DFT results

Crystal; Case; Functional; Remark; Result
F-terminated amorphous HfO₂ (6.7 F nm⁻²); tricarbonyl(trimethylenemethane)ruthenium adsorbed, surface cell area 1.19 nm²; transition-state theory on optB88-vdW//r2SCAN+rVV10; "not checked against measurements; one patch of a glass that a learned potential made; the slab has a lower form"; "Arrhenius activation energy of molecular desorption at 250 °C 0.97 eV; log10 of the molecular desorption rate constant in s⁻¹ at 150 °C 6.1; log10 of the molecular desorption rate constant in s⁻¹ at 250 °C 8.3; log10 of the molecular desorption rate constant in s⁻¹ at 350 °C 9.8; log10 of the molecular desorption rate constant in s⁻¹ at 450 °C 10.9"
bare TiN(100) surface; "reaction TiI4 → TiI3* + I* at a full inhibitor layer of aniline (bound by aniline → C6H6N* + ½ H2; 4.5 per nm²), 10 Pa gas pressure, 1.78 nm² cell"; transition-state theory on optB88-vdW//r2SCAN+rVV10; "not checked against measurements; an unconfirmed saddle; the product can fall back, so it assumes a further step that takes 1 s; with estimated vibrations"; "log10 of the site-normalized net reaction rate in s⁻¹ at 250 °C, with competing channels neglected -20.3; log10 of the site-normalized net reaction rate in s⁻¹ at 400 °C, with competing channels neglected -18.8; log10 of the site-normalized net reaction rate in s⁻¹ at 550 °C, with competing channels neglected -17.8"